Simulation summary

rev-vdW-DF2//r²SCAN+rVV10 predicts that the reaction O-Si(SiCl3)Cl2* + H2O → O-Si(SiCl3)Cl(OH)* + HCl (co-reactant's ligand exchange; following O-H* + Si2Cl6 → O-Si(SiCl3)Cl2* + HCl; the grafted Si is bonded to one O of the surface; SiCl3 = trichlorosilyl) on silanol-terminated SiO2(101) in the α-cristobalite structure, αOH = 4.9 OH/nm² (single silanols only) (1.63 nm² surface cell) (remark: not checked against measurements) has an energy of adsorption before reaction, with negative values for bound states of -0.58 eV, a reaction energy from separated reactants to separated products of -0.28 eV, a reaction energy from separated reactants to adsorbed products, before desorption of -0.67 eV and an E_des (product) of 0.38 eV. rev-vdW-DF2//r²SCAN+rVV10 gives the reaction Hf-N-H* + SiH2I2 → Hf-N-SiH2I* + HI (next cycle's ligand exchange; following N-H* + HfCl4 → N-HfCl3* + HCl and then N-HfCl3* + NH3 → N-HfCl2(NH2)* + HCl and then N-HfCl2(NH2)* + NH3 → N-HfCl(NH2)2* + HCl and then N-HfCl(NH2)2* + NH3 → N-Hf(NH2)3* + HCl; the grafted Hf is bonded to one N and two NH2 of the surface) on β-Si3N4(0001) bearing 6.0 NH2 groups and 6.0 NH groups per nm² (1.50 nm² surface cell) (remark: not checked against measurements) an energy of adsorption before reaction, with negative values for bound states of -1.74 eV, a reaction energy from separated reactants to separated products of -0.34 eV, a reaction energy from separated reactants to adsorbed products, before desorption of -2.15 eV and an E_des (product) of 1.80 eV. r²SCAN+rVV10 gives the etch step (*Si)2(*SiH)GeF + HF(g) → (*Si)(*SiH)GeF2 + *SiH (HF breaking the Ge-Si back bond; Ge in place of the reacting Si atom) on Si(100)-(2×1), with one H on each dimer atom (1.18 nm² cell) (remark: not checked against measurements) an energy of adsorption before the reaction step (negative if bound) of -0.56 eV and a reaction energy from the separated reactants to the product of -0.07 eV. ωB97M-V//r²SCAN+rVV10 with a CCSD(T) cluster correction predicts that the reaction SiCl2(g) + H* → SiHCl2* (insertion in a surface bond) at a surface Ge atom on hydrogen-passivated germanium (001) surface with 2×1 periodicity (2.56 nm² surface cell) (remark: not checked against measurements) has an energy of adsorption before reaction, with negative values for bound states of -0.58 eV and a reaction energy relative to the separated reactants of -2.13 eV. RPBE//r²SCAN+rVV10 predicts that the reaction SiH2Cl2(g) → SiH2Cl* + Cl* (dissociative adsorption; SiH2Cl goes to the Ge atom and Cl to the Si atom) at two bonded surface atoms (bare Si and bare Ge) on otherwise hydrogen-terminated Si(110) surface (1.25 nm² surface cell) (remark: not checked against measurements) has an energy of adsorption before reaction, with negative values for bound states of 0.26 eV and a reaction energy relative to the separated reactants of -0.98 eV.